Simulation summary

Compound  Symmetry  Functional  Result
BiPbO₄  P4/mmm, no. 123  r2SCAN  density 10.22 g/cm³; energy above competing phases 148 meV/atom; cohesive energy 3.63 eV/atom; states at Fermi level 0.31 per eV per atom
SmMg3Rh4  P4/mmm  r2SCAN  energy of formation -0.51 eV per atom
Al₃BC  Pnma, no. 62  r2SCAN  energy of formation -0.20 eV per atom
Cd₃Ni₄Mg₁₃Sm₄  Amm2, no. 38  r2SCAN  density 4.82 g/cm³; energy above competing phases 33 meV/atom; states at Fermi level 0.55 per eV per atom
PtYP  P6₃/mmc, no. 194  r2SCAN  volume 19.0 Å³ per atom
CrFeO₄  I4₁md, no. 109  PBE+U  energy of formation -1.66 eV per atom
elpasolite-type FeLiK₂F₆  -  r2SCAN+U  calculated band gap 3.93 eV
Ti₂LuSe₄  C2/m, no. 12  r2SCAN  volume 22.5 Å³ per atom